First-principles data

Within r2SCAN+rVV10, the Mo_3 cluster on OH/H-terminated Si(100)-(2×1) (one OH and one H per dimer, all OH on the same side of the dimer row) (most stable isomer identified, with any surface reaction) (remark: an atom lies within the surface; it reacts with the surface, and a lower structure may well be missing) is found to have a closest Mo···Mo contact within the cluster of 2.34 Å, a d_min(H_surf) of 1.70 Å, a net Hirshfeld spin moment of the cluster of 0.0 μB and an E_adh, frozen free-cluster reference (positive = bound) of 8.14 eV.
Within r2SCAN+rVV10, a 2-atom Mo cluster on fluorinated α-Al2O3(0001), with 15.3 bridging F per nm² (lowest heaped or upright form) is found to have a closest Mo···Mo contact within the cluster of 2.01 Å, a d_min(F_surf) of 3.00 Å, a Q_Bader of the cluster of 0.08 e, a net Hirshfeld spin moment of the cluster of 0.1 μB and an E_adh, frozen free-cluster reference (positive = bound) of 0.25 eV.